{"compound": "amorphous SiO2 with 4.1 OH per nm²", "system": "reaction O-H* + MoOF4 → O-MoOF3* + HF at a full inhibitor layer of acetic acid (bound by AcOH + OH* → C2H3O2* + H2O; 3.4 per nm²), 1.45 nm² cell", "method": "r2SCAN+rVV10", "remark": "not checked against measurements; one patch of a glass that a learned potential made; the slab has a lower form", "ETS relative to the separated reactants [eV]": 0.66, "activation barrier from the adsorbed state [eV]": 1.79, "shift of the transition-state energy by the inhibitor, inhibited less uninhibited surface, each at its best site [eV]": 1.25, "reaction energy from the separated reactants to the adsorbed products [eV]": -0.32, "ΔE_rxn (separated reactants → separated products) [eV]": 0.07}
{"compound": "free-standing ZrO₂ slab (parent phase: tetragonal P42/nmc, orientation: (001), cation layers: 6)", "system": "indexed on a 3.6 × 3.6 × 5.2 Å cell, at -1.5% biaxial strain, bare", "method": "one-shot HSE06 on r2SCAN+rVV10 orbitals and geometries", "remark": "this method missed its lab check; the k-mesh can miss a band edge", "mean bulk-based ionization potential (IP) of the top and bottom surfaces [eV]": 8.86}
{"compound": "elementary step CCCCC* + * → CCC* + C2* on Al-terminated Al₃Ti(110)", "method": "harmonic transition-state theory on optB88-vdW//rev-vdW-DF2", "remark": "the same calculation in rev-vdW-DF2 missed its lab check on barriers", "base-10 logarithm of the forward reaction rate constant in s⁻¹ at 200 °C": 2.9, "base-10 logarithm of the forward reaction rate constant in s⁻¹ at 300 °C": 4.8, "base-10 logarithm of the forward reaction rate constant in s⁻¹ at 400 °C": 6.1, "common logarithm of the rate constant of the back reaction in s⁻¹ per site, at 300 °C and unit coverages": -2.0}
{"compound": "P4mm PbTiO₃(001) slab between two RuO₂-terminated SrRuO₃(001) electrodes held at the same potential", "system": "13 cation planes thick, ending in PbO, cubic perovskite SrRuO3 strained to fit the film, abrupt single-domain model", "method": "r2SCAN+rVV10", "remark": "not checked against measurements", "electrode ε2 (lower principal value, matched to film, tensile +) [%]": -1.0, "maximum principal strain of the electrode matched to the film (tensile positive) [%]": -1.0}
{"compound": "[Y(OH)(H₂O)₇]²⁺ complex in water", "system": "dodecahedral, singlet", "method": "B3LYP-D4/C-PCM with no outer waters", "largest harmonic wavenumber [cm^-1]": 3838}
{"compound": "the reaction Rh(CH2CHCH2)(CO)2(g) + 17/2 O3(g) → Rh(s) + 5 CO2(g) + 2 H2(g) + 17/2 O2(g) + 1/2 H2O(g)", "method": "rev-vdW-DF2", "remark": "this method missed its lab check, putting depositions too far uphill", "reaction energy (electronic) [eV]": -29.53, "reaction free energy ΔG(T = 200 °C, pi = 1 bar for each gas) [eV]": -33.62, "reaction free energy ΔG(T = 300 °C, pi = 1 bar for each gas) [eV]": -34.44, "reaction free energy ΔG(T = 400 °C, pi = 1 bar for each gas) [eV]": -35.25}
{"compound": "H2S adsorbed on aminated monoclinic HfO2(001), with 3.8 bridging NH2 and 3.8 bridging OH per nm²", "system": "coverage 0.95 per nm², intact", "method": "r2SCAN+rVV10", "remark": "the surface is metastable, as it has a lower form", "closest bonding distance of adsorbate S to surface Hf [Å]": 3.07, "shortest H-bond distance r(H···O), adsorbate S-H donor [Å]": 1.89, "largest change in sulfur-hydrogen bond length on adsorption [Å]": 0.029}
{"compound": "polar orthorhombic (Pca21) HfO₂ with Dy on 12.5% of the cation sites and compensating vacancies on 3.12% of the O sites", "system": "stress-free, one quasi-random Hf28Dy4O62 cell, single domain, axis 1 the long one and 3 along the polarization as counted from fluorite", "method": "DFT-r2SCAN", "remark": "not checked against measurements", "piezoelectric coefficient e33 [C m⁻²]": -0.71, "piezoelectric coefficient e31 [C m⁻²]": -0.64, "piezoelectric coefficient e32 [C m⁻²]": -1.06, "piezoelectric coefficient e15 [C m⁻²]": 0.08, "piezoelectric coefficient e24 [C m⁻²]": 0.63}